Computed values

According to r2SCAN+rVV10, C2H5N3OS in P21/c has a CBM effective mass of 3.70 m_0.

At the r2SCAN level, cubic Cd₄F₁₂Li₃Rb in Im3̄, cubic shows an average Bader volume per Rb atom of 21.5 Å^3, an average Bader volume per Li atom of 3.6 Å^3, an average Bader volume per Cd atom of 14.1 Å^3 and an average Bader volume per F atom of 15.1 Å^3.

According to r2SCAN, tetragonal Pd₃Sc₂Sr in P4/mmm, tetragonal has a maximum ρλ over the transport axes of 13.9 ×10⁻¹⁶ Ω m².

According to r2SCAN, tetragonal Au₅BaCaSi₂ in P4/mmm, tetragonal has a reflectance at 450 nm of 42 %, a reflectance at 550 nm of 50 %, a reflectance at 633 nm of 56 % and a reflectance at 650 nm of 56 %.

At the r2SCAN level, TiPdZn6 in Amm2 shows a magnitude of the Pd quadrupole coupling constant of 31.6 MHz and a position of the highest-frequency peak in the palladium NQR spectrum of 9.19 MHz.

According to r2SCAN, BaPdAl3 in Cmcm has a reflectance at 450 nm of 43 %, a reflectance at 550 nm of 53 %, a reflectance at 633 nm of 57 % and a reflectance at 650 nm of 58 %.

At the r2SCAN level, rhombohedral AgIn₂Sr in R3̄m, rhombohedral shows a Drude plasma frequency of 4.53 eV, a vF,rms of 7.69 ×10⁵ m/s, a product of resistivity and mean free path of 20.6 ×10⁻¹⁶ Ω m², a smallest principal plasma frequency of 2.60 eV, a maximum plasma frequency of 5.23 eV and a ρλ product along the best axis of 16.3 ×10⁻¹⁶ Ω m².

According to r2SCAN, monoclinic GeNi₂Si in P2₁/m, monoclinic has a theoretical VBM–CBM gap of 0.00 eV.